r²SCAN predicts that YZr3Ir2 [Fd-3m] has a heat of formation of -0.6 eV/atom.
r²SCAN gives Ga₈O₅(BO₄)(BO₃)₃ [Cm, monoclinic] a r2SCAN phonon thermal conductivity in the a direction at 300 K from Boltzmann transport theory of 4.73 W/mK, a b-axis lattice thermal conductivity at 300 K from the Boltzmann transport equation with r2SCAN of 7.26 W/mK, a lattice thermal conductivity κ_L in the c direction at 300 K from the phonon BTE with the r2SCAN functional of 4.36 W/mK, a phonon MFP at 50% of cumulative κ_L at 300 K from the Boltzmann transport equation with r2SCAN of 52.8 nm, an isotopically pure average lattice thermal conductivity at 300 K (r2SCAN, BTE) of 5.36 W/mK and a Γ_4ph/Γ_total of heat-carrying phonons at 300 K (r2SCAN, BTE) of 7.3 %.
derived from AMSET without the carriers' screening of phonons (r²SCAN's bands fitted to HSE06's, with spin-orbit coupling), and from the phonons' Boltzmann equation (r²SCAN+rVV10) predicts that InGa₂Te₃ [C2/m, monoclinic] has a ZT_max (n-type, T = 900 K, κ_ph scaled from 300 K) of 0.8116.
r²SCAN predicts that Sc₆TeSe₂ [P2₁/c, monoclinic] has a bulk elastic modulus of 70 GPa.